Computed values

1. polar orthorhombic hafnium(IV) oxide (No. 29), Sc-on-Hf substitution (Sc_Hf), charge 0, spin 1/2, about C1 symmetry, nucleus: O with 3 Hf at 2.10 to 2.19 Å and 1 Sc at 2.31 Å, 2.77 Å from the atom with the most spin: DD-PBE0 on HSE06 geometries (remark: a lower, rearranged state exists; the electron may be partly the host's own) isotropic ¹⁷O hyperfine coupling a -3.57 MHz, axial ¹⁷O hyperfine coupling b (A∥ = a + 2b) -4.11 MHz, quadrupole coupling eQVzz/h of ¹⁷O -1.49 MHz, net spin on the atom (in its Voronoi cell) 0.021 electrons
2. corundum (aluminum(III) oxide), complex of a Ga-on-Al substitution and the Al vacancy (Ga_Al–V_Al), charge 0, spin 3/2, about C1 symmetry, nucleus: O with 4 Al at 1.86 to 2.07 Å, 4.82 Å from the atom with the most spin: PBEsol on HSE06 geometries (remark: a state with opposed spins is lower; the ground state is unsure) isotropic ¹⁷O hyperfine coupling a -7.88 MHz, axial ¹⁷O hyperfine coupling b (A∥ = a + 2b) -8.27 MHz, quadrupole coupling eQVzz/h of ¹⁷O 3.25 MHz, net spin on the atom (in its Voronoi cell) 0.151 electrons